Calculated properties

r²SCAN gives a Re_Al center in α-aluminum(III) oxide a rhenium Bader net charge at a total defect charge of +4 of 3.14 e, a rhenium Bader net charge at a total defect charge of +3 of 2.89 e, a rhenium Bader net charge at a total defect charge of +2 of 2.60 e, a rhenium Bader net charge at a total defect charge of +1 of 2.25 e, a rhenium Bader net charge at a total defect charge of 0 of 1.74 e and a rhenium Bader net charge at a total defect charge of -1 of 1.16 e. r²SCAN gives a Re_Si center in zinc blende Ge0.5Si0.5 a rhenium Bader net charge at a total defect charge of +1 of 0.09 e, a rhenium Bader net charge at a total defect charge of 0 of 0.00 e and a rhenium Bader net charge at a total defect charge of -1 of -0.09 e. r²SCAN gives Re on Si's site in 3C-SiC (space group F-43m) a rhenium Bader net charge at a total defect charge of +3 of 1.69 e, a rhenium Bader net charge at a total defect charge of +2 of 1.57 e, a rhenium Bader net charge at a total defect charge of +1 of 1.43 e and a rhenium Bader net charge at a total defect charge of 0 of 1.23 e. r²SCAN gives a Re_La center in hexagonal lanthanum sesquioxide (space group P-3m1, no. 164) a rhenium Bader net charge at a total defect charge of -4 of -0.11 e. r2SCAN+rVV10 predicts that a Re_Zn center in zinc telluride (ZnTe) (space group F-43m, no. 216) has a rhenium Bader net charge at a total defect charge of +1 of 0.38 e and a rhenium Bader net charge at a total defect charge of 0 of 0.26 e. r²SCAN gives a Re_Hf center in polar orthorhombic hafnium(IV) oxide (space group Pca2_1, no. 29) a rhenium Bader net charge at a total defect charge of +3 of 3.07 e, a rhenium Bader net charge at a total defect charge of +2 of 2.84 e, a rhenium Bader net charge at a total defect charge of +1 of 2.58 e, a rhenium Bader net charge at a total defect charge of 0 of 2.26 e, a rhenium Bader net charge at a total defect charge of -1 of 1.84 e and a rhenium Bader net charge at a total defect charge of -2 of 1.39 e. r²SCAN predicts that a Re_Zr center in monoclinic zirconium(IV) oxide has a rhenium Bader net charge at a total defect charge of +3 of 3.07 e, a rhenium Bader net charge at a total defect charge of +2 of 2.83 e, a rhenium Bader net charge at a total defect charge of +1 of 2.59 e, a rhenium Bader net charge at a total defect charge of 0 of 2.28 e and a rhenium Bader net charge at a total defect charge of -1 of 1.91 e.